First-principles data

PBE+D3(BJ) run on Al2PAs (space group No. 8), Ge-for-As substitution (site 2 of 2), 1/12 substitution (remark: doubtful: it includes the strain energy of another functional's geometry) finished: substitutional energy = 2.00 eV
HSE06 run on TaMo3S5Se3 (space group No. 156), In-for-Mo substitution (next to 6 S), doped with 11.1% indium (remark: doubtful: differences from other cells or methods may come from unequal k-meshes, smearings or other settings) finished: total spin magnetic moment of the cell = 2 μ_B
PBE run on In4SbP3 (space group No. 215) finished: speed of sound (longitudinal, polycrystalline) = 4.207 km/s, transverse acoustic velocity v_T in polycrystalline form = 2.313 km/s, θ_D from the mean sound velocity = 250.4 K
PBE run on NbNiAl2 (space group No. 119), Sn-for-Al substitution (site 1 of 2), 1/18 substitution finished: a-axis lattice constant = 3.815 angstrom, unit cell dimension c = 8.273 angstrom, average nearest-neighbor distance at the 12-coordinate dopant site = 2.840 angstrom, volume change per atom = 1.506 %
PBE run on 2H-CuInO2 (space group P63/mmc), (11-20) surface, 5.0 Å film finished: IP = 4.66 eV
r2SCAN run on PtAgCuZn (space group No. 25), neutral vacant Zn site, 32-atom supercell, elemental reference states finished: defect formation enthalpy ΔH_f = 1.20 eV
MACE-MPA-0 (machine-learned potential) run on SnGeSi4O12 (space group No. 5) (remark: doubtful: the cell and its end members may not have kept one structure) finished: E_mix (ref. GeSi2O6 and SnSi2O6, both C2) = 1.592 meV atom⁻¹
r2SCAN run on zinc-blende SiGe finished: speed of sound (longitudinal, polycrystalline) = 6.573 km/s, transverse acoustic velocity v_T in polycrystalline form = 4.035 km/s, θ_D from the mean sound velocity = 478.2 K
PBE run on TiTaCN (space group R3m) finished: a-axis lattice constant = 3.094 angstrom, unit cell dimension c = 15.22 angstrom
PBE run on CoAg2Al3 (space group P3m1), B substituting for Al (site 3 of 3), 1 in 12 finished: a-axis lattice constant = 2.874 angstrom, unit cell dimension c = 12.82 angstrom, average nearest-neighbor distance at the 3-coordinate dopant site = 1.913 angstrom, volume change per atom = -0.930 %
HSE06 run on Pb5S4Te(010) surface (space group No. 12), film thickness 6.5 Å finished: calculated electronic band gap = 0.72 eV
PBEsol run on TaWMo2P4 (space group No. 25), B-for-P substitution (next to 2 Mo and 4 Ta), doped with 12.5% boron finished: density of states N(E) averaged over approximately E_F ± 0.4 eV = 0.361 states/eV per atom